* LiCo2IO6 (space group R3), +0.75% biaxial strain in the (10-10) plane: DFT-PBEsol total energy per atom referenced to zero strain 0.621 meV/atom, average in-plane stress (tensile positive) 1.663 GPa
* Mn3CoGa4 (space group P4/mmm), +2% biaxial strain in the (110) plane, other dimensions held: DFT-PBEsol (remark: doubtful) total energy per atom referenced to zero strain 10.44 meV/atom
* Ag3HfF7 (space group Cm), -1.2% uniaxial strain along [100]: DFT-r2SCAN total energy per atom referenced to zero strain 0.273 meV/atom, σ_uniaxial (tensile > 0) -0.440 GPa
* orthorhombic Ni7FeB4 (space group Cmm2), [001]–[010] shear strain: +1.5%: HSE12 (remark: doubtful) total energy per atom referenced to zero strain 0.668 meV/atom, shear stress 1.613 GPa